Task: estimate the r2SCAN-L result for HfZrLiCuSn₄ (Pmm2) (remark: doubtful: it includes the strain energy of another functional's geometry).
Answer: energy of formation -0.3 eV/atom

Task: estimate the mBEEF result for YbCd₂P₂ (P-3m1).
Answer: energy of formation -0.7 eV/atom

Q: What does AM05 give for Nb₂SiC (P6₃/mmc) (remark: doubtful: it includes the strain energy of another functional's geometry)?
A: The energy of formation is -0.6 eV/atom.

Q: What does LDA give for Nb₄GaC₃ (P6₃/mmc) (remark: doubtful: it includes the strain energy of another functional's geometry)?
A: The energy of formation is -0.7 eV/atom.

Task: estimate the LDA result for lithium peroxide (LiO) (F-43m).
Answer: energy of formation -0.8 eV/atom
Measurements on Li2O2 (P63/mmc) find a formation enthalpy of -634.3 kJ/mol (298.15 K).

Task: estimate the PBEsol result for lithium aluminum selenide (LiAlSe₂) (Aem2).
Answer: energy of formation -1.0 eV/atom

Q: What does PBEsol give for Mo₈Co (I4/mmm)?
A: The energy of formation is 0.1 eV/atom.

Task: estimate the PBEsol result for CrAu₅ (C2/m).
Answer: energy of formation 0.1 eV/atom

Q: What does GAM give for Pt₃AgGa₂ (P4/mmm) (remark: doubtful: it relaxed to a cell whose proportions differ from the given one's by over 8%)?
A: The energy of formation is -0.6 eV/atom.

Task: estimate the LDA result for Ba₂SrZr₂PbO₉ (P-3m1) (remark: doubtful: it includes the strain energy of another functional's geometry).
Answer: energy of formation -3.1 eV/atom

Task: estimate the r2SCAN result for Sr2CrTaO6 (P4/mbm) (remark: not the ground state).
Answer: energy of formation -3.1 eV/atom

Task: estimate the r2SCAN result for Hf6MnAsP (P-6) (spins ferromagnetic) (remark: doubtful: it includes the strain energy of another functional's geometry).
Answer: energy of formation -0.6 eV/atom

Task: estimate the PBEsol result for ScTi₄Al₅ (P4/mmm).
Answer: energy of formation -0.4 eV/atom

Q: What does HSE06 give for ZrTi₂Pt₂NiGe₃ (P1) (P1 order with 56% unlike pairs)?
A: The energy of formation is -1.0 eV/atom.

Q: What does rSCAN give for Sn₂GePb (I-42d) (remark: doubtful: it includes the strain energy of another functional's geometry)?
A: The energy of formation is 0.1 eV/atom.

Q: What does vdW-DF2 give for Ta6NiAs2 (P-62m) (remark: doubtful: it includes the strain energy of another functional's geometry)?
A: The energy of formation is 0.0 eV/atom.